DFT results

gallium zinc oxide (amorphous, 2 Ga per 1 Zn), O atom (neighbours Ga at 1.85 Å (which has 4 O), Ga at 1.88 Å (5 O), Ga at 1.93 Å (4 O); 2.61 Å from the defect) at an O vacancy (charge 0; the missing O was bonded to 2 Ga and 1 Zn; nearest metals Ga at 1.4 Å, Zn at 1.7 Å, Ga at 1.8 Å, Zn at 3.3 Å and Ga at 3.5 Å) by r²SCAN with a full core hole (remark: such values missed their lab check; a learned potential made the glass) → oxygen K-edge absorption threshold shift ΔE relative to the same atom in the absence of the defect -0.68 eV, centre-of-gravity shift of the O K-edge absorption spectrum with respect to the same atom in the defect-free cell -0.07 eV
amorphous As2Se3, reaction As-Se + HF → As-F + H-Se of one molecule with one As-Se bond, at one 2.4 Å bond picked as typical, with the attacked As bonded to 3 Se, and the leaving Se to 2 As at an angle of 106° to the bond, at the transition state by r²SCAN+rVV10 (remark: a learned potential made the glass; the highest of 2 saddles; a higher saddle may lie on the way) → imaginary vibrational frequency with the remaining glass atoms frozen 98 1/cm, distance between the attacked As and the leaving Se 3.09 Å, distance between the attacked As and the F of the molecule 1.83 Å, F–H distance (F from the molecule, H the transferred atom) 2.89 Å, distance of the transferred hydrogen atom from the leaving selenium atom 1.48 Å
wurtzite GaN in P63mc, Si on Ga's site next to a vacancy of Ga, net spin 2 μB at charge 0 and 1 μB at charge -1 by HSE (remark: the spin is unsure; the carrier changes its orbital on the way; such barriers missed their lab check, and real ones can be far lower) → non-radiative electron-capture barrier by Marcus theory, starting from charge state 0 0.66 eV
aminated monoclinic HfO2(001), with 3.8 bridging NH2 and 3.8 bridging OH per nm², then modified (added HF: 5.7 per nm²), recoil ejection of F from the surface, F atom 2.32 Å below the topmost atom, with 1 F-Hf bond to the surface, recoil along the outward surface normal, 1.06 nm² cell, 0 K by RPBE on r²SCAN geometries (remark: not checked against measurements) → energy required to fully detach neutral F without re-optimisation of any atomic positions 6.88 eV
the reaction Ta((CH3)3CN)(N(CH3)2)2(NH2)* + H* → Ta((CH3)3CN)(N(CH3)2)(NH2)* + HN(CH3)2* on N-terminated ε-TaN(10-11) by rev-vdW-DF2 (remark: this method puts whole depositions too far uphill) → ΔE of reaction with adsorbates at infinite separation -0.03 eV
Si(OEt)4 adsorbed on hydroxylated β-Ga2O3(010), with 5.8 terminal OH and 5.8 bridging OH per nm², coverage 0.73 per nm², intact by HSE06-D3//r²SCAN+rVV10 (remark: not checked against measurements) → adsorption energy, negative when adsorption is favourable -1.07 eV
SiO2 in P42/mnm, rutile structure, uniaxial tensile stress along [001] by r²SCAN (remark: past the first instability in r2SCAN) → E_strain at tensile strain ε = 32.5% 741.5 meV per atom
Si-doped wurtzite Al0.75Sc0.25N with Si on 6.25% of cation sites and charge-compensating vacancies on 2.08% of cation sites, (0001) film, -1% biaxial strain, Al32Sc12Si3N48 SQS cell, homogeneous polarization switching via the h-BN-like structure by GGA-PBEsol (remark: the same calculation in r2SCAN+rVV10 missed its lab check; real films switch at far lower fields) → intrinsic Ec from the steepest slope of the path (forward) 27.5 MV/cm, intrinsic coercive field for backward switching, from the steepest slope of the energy path 28.6 MV/cm
homogeneous gas reaction in which TaCl5 and Ga(CH3)3 swap ligands to yield Ta(CH3)Cl4 and Ga(CH3)2Cl by transition-state theory with Eckart tunneling on PW6B95-D3(BJ)//ωB97X-D3(BJ) (remark: not checked against measurements; overstated, as the saddle lies below the reactants) → base-10 logarithm of the limiting high-pressure rate constant k∞ in cm³ molecule⁻¹ s⁻¹ at 100 °C -12.2, base-10 logarithm of the limiting high-pressure rate constant k∞ in cm³ molecule⁻¹ s⁻¹ at 200 °C -12.7, base-10 logarithm of the limiting high-pressure rate constant k∞ in cm³ molecule⁻¹ s⁻¹ at 300 °C -13.0, base-10 logarithm of the limiting high-pressure rate constant k∞ in cm³ molecule⁻¹ s⁻¹ at 400 °C -13.2
β-Si3N4 in P63/m, Si on N's site next to Ti on Si's site, in its lowest form at each charge by HSE (remark: the supercell may bias an open shell's anisotropy; not checked against measurements) → (+1/0) charge transition level above the VBM at -1.5% hydrostatic volume change 2.230 eV, (+1/0) charge transition level above the VBM at +1.5% hydrostatic volume change 2.856 eV, thermodynamic transition level ε(+1/0) relative to the valence band maximum under +2% biaxial strain in the (001) plane 3.115 eV, defect level E(+1/0) − Ev in the most stable orientation, uniaxially stressed along [100] to -1% strain 2.552 eV, defect level E(+1/0) − Ev in the most stable orientation, uniaxially stressed along [100] to +1% strain 2.740 eV
Ga3AlP4 in P-43m, substitutional germanium impurity at the phosphorus site (GeP), alloy with ordered site occupancies by r²SCAN with HSE06 band edges (remark: this method missed its lab check) → most positive thermodynamically stable charge state 1 e, lowest value of q among the stable charge states -1 e
Al(N(CH3)2)I2 adsorbed on Al/Cu-terminated θ-CuAl2(101) by rev-vdW-DF2 → shortest Al–Cu bond length between adsorbate and surface 2.38 Å, shortest aluminum-aluminum bond from adsorbate to surface 2.86 Å, shortest N–Al bond length between adsorbate and surface 1.98 Å, aluminum–nitrogen bond length in the adsorbate 2.01 Å, carbon–nitrogen bond length in the adsorbate 1.49 Å, max. Al-I bond length (adsorbate) 2.60 Å